Computed values

1. alpha-O$_5$V$_2$, (010) slab, 17.3 Å thick layer: PBE+U electron affinity 4.98 eV; vs experiment: O5V2 (Pmmn): electron affinity = 6.46 eV